Calculated properties

[PBEsol] (11-20) VMoMnFeAl surface (R3m, rhombohedral), 8.1 Å thick layer: average DOS within approximately ±0.2 eV of the Fermi level = 0.874 states/eV per atom
[HSE06] Y-Au-Al compound Y5Au4Al (P4/mmm, tetragonal), (101) facet, 13.9 Å thick layer: average DOS within approximately ±0.2 eV of the Fermi level = 0.563 states/eV per atom
[optB88-vdW] Hf-Mo-Pd compound Hf4MoPd (P4/mmm, tetragonal): average DOS within approximately ±0.2 eV of the Fermi level = 1.254 states/eV per atom
[v2-sregTM] Sr-Au-Sn compound SrAuSn2 (Cmcm, orthorhombic), (001) facet, 9.3 Å thick layer: average DOS within approximately ±0.2 eV of the Fermi level = 0.468 states/eV per atom
[PBEsol] LaZnSi (lanthanum zinc silicide) (I-4m2, tetragonal): average DOS within approximately ±0.2 eV of the Fermi level = 0.584 states/eV per atom, shear modulus (VRH average) = 59.04 GPa, E_VRH = 143.1 GPa, elastic stiffness constant C11 = 144.2 GPa, elastic stiffness constant C12 = 53.33 GPa, elastic stiffness constant C13 = 42.51 GPa
[r2SCAN+SOC] Sn3CuO4 (Amm2), sheet, 2 layers: average DOS within approximately ±0.2 eV of the Fermi level = 0.167 states/eV per atom
[HSEsol] Y6In5Ga (Cmmm), (100) surface, 7.8 Å film: average DOS within approximately ±0.2 eV of the Fermi level = 0.840 states/eV per atom
[mBEEF] Nb-Pt compound Nb4Pt (Fmmm, orthorhombic): average DOS within approximately ±0.2 eV of the Fermi level = 1.034 states/eV per atom
[r2SCAN+rVV10] Sc6Al2O (scandium aluminum oxide) (Fm-3m, cubic), (111) facet, 15.2 Å thick layer: average DOS within approximately ±0.2 eV of the Fermi level = 1.107 states/eV per atom
[TM] Pt2PdIn4, (10-11) film, about 7 Å thick (on the ordered crystal's own axes), with Ga for the outermost In: average DOS within approximately ±0.2 eV of the Fermi level = 0.378 states/eV per atom
[r²SCAN] Ti2TaZn6 (P6/mmm), (10-10) surface, 18.9 Å film: average DOS within approximately ±0.2 eV of the Fermi level = 0.818 states/eV per atom
[HSE06] Mg-Sn compound Mg7Sn (I4/mmm, tetragonal), (100) facet, 6.7 Å thick layer: average DOS within approximately ±0.2 eV of the Fermi level = 0.416 states/eV per atom